DFT results

Nb₂Mg (P6₃/mmc, hexagonal)
functional: MACE-MPA-0 (machine-learned potential)
minimum optical phonon frequency ω_min at the Γ point (imaginary modes negative): -39.22 cm⁻¹

Ge3Si (P63mc)
functional: GFN1-xTB (tight binding)
minimum optical phonon frequency ω_min at the Γ point (imaginary modes negative): 43.49 cm⁻¹

BiPdCuAg (F4̄3m, cubic)
functional: r2SCAN
minimum optical phonon frequency ω_min at the Γ point (imaginary modes negative): 77.63 cm⁻¹

Al₇Ni₃MoW (P312, trigonal)
functional: MACE-MPA-0 (machine-learned potential)
minimum optical phonon frequency ω_min at the Γ point (imaginary modes negative): 83.69 cm⁻¹

BaBrI (F-43m), at 8 GPa
functional: rVV10
minimum optical phonon frequency ω_min at the Γ point (imaginary modes negative): 125.7 cm⁻¹

ordered AlSb₀.₅As₀.₅ (P4̄m2, tetragonal)
functional: PBE
minimum optical phonon frequency ω_min at the Γ point (imaginary modes negative): 79.24 cm⁻¹

Cd₂SiMoO₇ (Cm, monoclinic)
functional: PBEsol
minimum optical phonon frequency ω_min at the Γ point (imaginary modes negative): 69.44 cm⁻¹
orientationally averaged electronic relative permittivity εr,∞: 4.212
static refractive index n(0) averaged over directions: 2.052

SnSe2, sheet
functional: PBEsol
minimum optical phonon frequency ω_min at the Γ point (imaginary modes negative): 108.9 cm⁻¹

CuIn₂ (Fm3̄m, cubic), uniaxial strain ε = +1.6% along [001]
functional: PBEsol
minimum optical phonon frequency ω_min at the Γ point (imaginary modes negative): 115.2 cm⁻¹

ordered Si₀.₂₅Ge₀.₇₅C (P4̄3m, cubic)
functional: PBEsol
minimum optical phonon frequency ω_min at the Γ point (imaginary modes negative): 209.7 cm⁻¹
orientationally averaged electronic relative permittivity εr,∞: 7.781
static refractive index n(0) averaged over directions: 2.789
Δn (ne − no): 0.000

SnLa₂PbO₆ (R3, rhombohedral)
functional: PBE
minimum optical phonon frequency ω_min at the Γ point (imaginary modes negative): 85.86 cm⁻¹

ordered GaTe₀.₅Se₀.₅ (P3m1, trigonal)
functional: PET-OMAD-S+D3(BJ) (machine-learned potential)
minimum optical phonon frequency ω_min at the Γ point (imaginary modes negative): 25.43 cm⁻¹

PtHfS₂Se₂ (Pm, monoclinic)
functional: PBE+D3(BJ)
minimum optical phonon frequency ω_min at the Γ point (imaginary modes negative): 75.29 cm⁻¹

AlGa₃In₂N₆ (P3m1, trigonal)
functional: SevenNet-l3i5 (machine-learned potential)
minimum optical phonon frequency ω_min at the Γ point (imaginary modes negative): 53.57 cm⁻¹

TiSc₂SrO₆ (Imm2, orthorhombic)
functional: PBEsol
minimum optical phonon frequency ω_min at the Γ point (imaginary modes negative): 104.0 cm⁻¹
orientationally averaged electronic relative permittivity εr,∞: 4.874
static refractive index n(0) averaged over directions: 2.208

AlGaIn₂P₄ (Cm, monoclinic)
functional: r2SCAN
minimum optical phonon frequency ω_min at the Γ point (imaginary modes negative): 60.60 cm⁻¹
orientationally averaged electronic relative permittivity εr,∞: 8.966
static refractive index n(0) averaged over directions: 2.994

ordered Mg₀.₅Zn₀.₅O (P3m1, trigonal), under biaxial strain of +1% in the (0001) plane
functional: rigid-ion Morse (force field)
minimum optical phonon frequency ω_min at the Γ point (imaginary modes negative): 144.6 cm⁻¹

MoW₂N₃ (P6̄m2, hexagonal), under biaxial strain of -2% in the (0001) plane
functional: PBEsol
minimum optical phonon frequency ω_min at the Γ point (imaginary modes negative): 92.89 cm⁻¹

Re₂W (Fmmm, orthorhombic)
functional: PET-OMat-S (machine-learned potential)
minimum optical phonon frequency ω_min at the Γ point (imaginary modes negative): -91.22 cm⁻¹

K2NiF4-type PbBa₂O₄, external pressure of 20 GPa
functional: PET-OMat-S (machine-learned potential)
minimum optical phonon frequency ω_min at the Γ point (imaginary modes negative): 102.9 cm⁻¹

wurtzite InP (P63mc), +2% biaxial strain in the (0001) plane
functional: GFN1-xTB (tight binding)
minimum optical phonon frequency ω_min at the Γ point (imaginary modes negative): 48.01 cm⁻¹

FeCu (P6̄m2, hexagonal)
functional: SevenNet-0 (machine-learned potential)
minimum optical phonon frequency ω_min at the Γ point (imaginary modes negative): 102.8 cm⁻¹

CuPt-ordered InGaSb2 (R3m), +2% biaxial strain in the (0001) plane
functional: LDA
minimum optical phonon frequency ω_min at the Γ point (imaginary modes negative): 35.72 cm⁻¹

CoWGe (P6̄2m, hexagonal)
functional: PET-OMat-S (machine-learned potential)
minimum optical phonon frequency ω_min at the Γ point (imaginary modes negative): 75.81 cm⁻¹

beta-InSe (P6₃/mmc, hexagonal), -4.5% (0001) biaxial strain, out-of-plane dimension fixed
functional: LDA
minimum optical phonon frequency ω_min at the Γ point (imaginary modes negative): 22.42 cm⁻¹

NiPt₂CoSi₄ (Pm, monoclinic)
functional: PET-OMat-S (machine-learned potential)
minimum optical phonon frequency ω_min at the Γ point (imaginary modes negative): 74.81 cm⁻¹

wurtzite ZnO
functional: LDA
minimum optical phonon frequency ω_min at the Γ point (imaginary modes negative): 87.36 cm⁻¹

BiCaI (Fmmm, orthorhombic)
functional: PET-OMat-S (machine-learned potential)
minimum optical phonon frequency ω_min at the Γ point (imaginary modes negative): 25.92 cm⁻¹

Gd2O2S (I4/mmm)
functional: MACE-MPA-0+D3(BJ) (machine-learned potential)
minimum optical phonon frequency ω_min at the Γ point (imaginary modes negative): 85.86 cm⁻¹

Ge5Si (Imm2), -2% uniaxial strain along [100]
functional: PBEsol
minimum optical phonon frequency ω_min at the Γ point (imaginary modes negative): 73.87 cm⁻¹

AlGaInSb₃ (P3m1, trigonal), uniaxial strain ε = +1.2% along [112̄0]
functional: PBEsol
minimum optical phonon frequency ω_min at the Γ point (imaginary modes negative): 32.86 cm⁻¹

ReWSe₄ (P6̄m2, hexagonal)
functional: optB88-vdW
minimum optical phonon frequency ω_min at the Γ point (imaginary modes negative): 25.14 cm⁻¹